First-principles data

Formula	Space group	Method	Remark	Mixing energy relative to Y₄As₃Sb and Y₄P₃Sb in the Cmmm structure [meV/atom]
Y₄As₂PSb	Cmmm, no. 65	BLYP	doubtful: it includes the strain energy of another functional's geometry	-7.270